DFT results

According to LAK with a full core hole on r2SCAN geometries, the mean spectrum of 8 random O atoms in amorphous InGaZnO4 with a low mass density of 5.53 g cm⁻³ (pristine structure from quench run 5, 1 eV line broadening, absolute energy scale set by the measured peak of ZnO) (remark: such values missed their lab check; a learned potential made the glass) has a rising-edge energy at 0.25 Mb in the O K-edge absorption spectrum of 531.98 eV, an O K-edge absorption centroid position in the 528–548 eV window of 538.56 eV and an O K-edge NEXAFS peak energy (sole peak) of 534.2 eV.
At the r2SCAN with a full core hole level, an O atom (neighbours Ga at 1.84 Å (which has 4 O), Ga at 1.90 Å (4 O), Ga at 1.93 Å (4 O); 3.87 Å from the defect) at an O vacancy (charge +2; the missing O was bonded to 2 In and 1 Ga; nearest metals Ga at 2.2 Å, In at 2.5 Å, Ga at 2.5 Å, In at 2.9 Å and In at 3.5 Å) in amorphous In-Ga-O with In:Ga = 1:2 (spectrum broadened by 1 eV, photon energies calibrated using the experimental ZnO peak) (remark: such values missed their lab check; a learned potential made the glass) shows a rising-edge energy at 0.25 Mb in the O K-edge absorption spectrum of 533.04 eV, an O K-edge absorption centroid position in the 528–548 eV window of 538.80 eV, an O K-edge XANES peak energy (peak 1 of 2) of 534.7 eV and an O K-edge photoabsorption peak location (no. 2 of 2) of 537.6 eV.
According to r2SCAN with half a core hole, an O atom (of a hydroxyl; neighbours Zn at 1.99 Å (which has 4 O), In at 2.15 Å (6 O); H at 0.986 Å; 0.99 Å from the defect) at interstitial H (charge +1; as a hydroxyl; nearest metals Zn at 2.3 Å, Zn at 2.5 Å, In at 2.7 Å, Ga at 2.9 Å and Ga at 3.0 Å) in amorphous mixed oxide of indium, gallium and zinc in the atomic proportions 2:2:1 (spectrum broadened by 1 eV, photon energies calibrated using the experimental ZnO peak) (remark: such values missed their lab check; a learned potential made the glass; includes a lasting rearrangement of the glass) has a rising-edge energy at 0.25 Mb in the O K-edge absorption spectrum of 533.29 eV, an O K-edge absorption centroid position in the 528–548 eV window of 540.05 eV, an O K-edge XANES peak energy (peak 1 of 3) of 534.9 eV, an O K-edge photoabsorption peak location (no. 2 of 3) of 537.2 eV and an energy of the 3rd of 3 absorption maxima at the oxygen K edge of 540.1 eV.
According to LAK with a full core hole on r2SCAN geometries, an O atom (neighbours Ga at 1.89 Å (which has 4 O), In at 2.11 Å (5 O), In at 2.21 Å (6 O), In at 2.41 Å (6 O)) in amorphous In-Ga-O with In:Ga = 2:1 (pristine structure from quench run 3, 1 eV line broadening, absolute energy scale set by the measured peak of ZnO) (remark: such values missed their lab check; a learned potential made the glass) has a rising-edge energy at 0.25 Mb in the O K-edge absorption spectrum of 531.31 eV, an O K-edge absorption centroid position in the 528–548 eV window of 538.64 eV, an O K-edge XANES peak energy (peak 1 of 3) of 533.5 eV, an O K-edge photoabsorption peak location (no. 2 of 3) of 535.8 eV and an energy of the 3rd of 3 absorption maxima at the oxygen K edge of 539.1 eV.